DFT results

| Compound | Symmetry | Theory | Calculated min. direct gap [eV] | Calculated band gap with SOC [eV] |
|---|---|---|---|---|
| silver indium aluminum telluride Ag2InAlTe4 | I-4, tetragonal | HSE06 | 1.47 | 1.25 |